Calculated properties

When BaMn2O(PO4)2 in C2 is calculated with r2SCAN+U, the number of electrons in occupied 5p states per Ba atom is 6.0, the band center ε_5p − E_VBM of occupied Ba states is -10.92 eV, the number of electrons in occupied 3d states per Mn atom is 4.9, the band center ε_3d − E_VBM of occupied Mn states is -3.43 eV, the number of electrons in occupied 3p states per P atom is 1.0 and the band center ε_3p − E_VBM of occupied P states is -5.74 eV. When Sr3InGa in C2/m is calculated with DFT-r2SCAN, the number of electrons in occupied 5s states per In atom is 1.6, the barycentre of the filled part of the In 5s band referenced to the Fermi energy is -5.11 eV, the number of electrons in occupied 5p states per In atom is 3.1, the barycentre of the filled part of the In 5p band referenced to the Fermi energy is -1.02 eV, the number of electrons in occupied 4s states per Ga atom is 1.5 and the barycentre of the filled part of the Ga 4s band referenced to the Fermi energy is -5.73 eV. We ran r2SCAN+rVV10 on K3Sc3SnSe8 in R-3m and found that its number of electrons in occupied 4p states per Se atom is 4.8 and its band center ε_4p − E_VBM of occupied Se states is -1.91 eV. When PdCu2Ag in Fm-3m is calculated with DFT-r2SCAN, the number of electrons in occupied 4d states per Pd atom is 9.5, the barycentre of the filled part of the Pd 4d band referenced to the Fermi energy is -2.84 eV, the number of electrons in occupied 3d states per Cu atom is 9.8, the barycentre of the filled part of the Cu 3d band referenced to the Fermi energy is -2.39 eV, the number of electrons in occupied 4d states per Ag atom is 9.8 and the barycentre of the filled part of the Ag 4d band referenced to the Fermi energy is -5.15 eV. When C14H9Cl3N2 in P-1 is calculated with r2SCAN+rVV10, the number of electrons in occupied 3p states per Cl atom is 5.0 and the band center ε_3p − E_VBM of occupied Cl states is -3.48 eV. We ran DFT-r2SCAN on NbAu4 in I4/mmm and found that its number of electrons in occupied 4d states per Nb atom is 4.3, its barycentre of the filled part of the Nb 4d band referenced to the Fermi energy is -2.42 eV, its number of electrons in occupied 5d states per Au atom is 9.7 and its barycentre of the filled part of the Au 5d band referenced to the Fermi energy is -4.54 eV. We ran DFT-r2SCAN on barium platinate (BaPtO3) in C2/m and found that its number of electrons in occupied 5p states per Ba atom is 5.9, its band center ε_5p − E_VBM of occupied Ba states is -11.55 eV, its number of electrons in occupied 5d states per Pt atom is 7.7, its band center ε_5d − E_VBM of occupied Pt states is -3.98 eV, its number of electrons in occupied 2p states per O atom is 5.0 and its band center ε_2p − E_VBM of occupied O states is -3.41 eV. When C2H6MnO6S in Fddd is calculated with r2SCAN+U+rVV10, the number of electrons in occupied 2p states per O atom is 4.9, the band center ε_2p − E_VBM of occupied O states is -4.20 eV, the number of electrons in occupied 3p states per S atom is 1.2 and the band center ε_3p − E_VBM of occupied S states is -7.18 eV.